Calculated properties

A Cl atom (bonded to B) of intact adsorbed BCl3 on α-cristobalite SiO2(101) with 4.9 single silanols per nm² (coverage 0.61 per nm²) was studied in r2SCAN ΔSCF on r2SCAN+rVV10 geometries (remark: its lab check passed, but had no case like this), where its Cl 2p3/2 binding energy (referenced to the vacuum level of the adsorbate-free surface, calibrated to one measured line) equals 204.79 eV. A Cl atom (bonded to Si; accepting 2 H bonds from O) of intact adsorbed SiH3Cl on am-Al2O3 with a surface OH concentration of 7.2 per nm² (coverage 0.90 per nm²) was studied in HSE06 ΔSCF on r2SCAN+rVV10 geometries (remark: its lab check passed, but had no case like this; one small patch, and a learned potential made the glass; the surface is metastable, as it has a lower form; a bond of the surface opens), where its Cl 2p3/2 binding energy (referenced to the vacuum level of the adsorbate-free surface, calibrated to one measured line) equals 203.37 eV.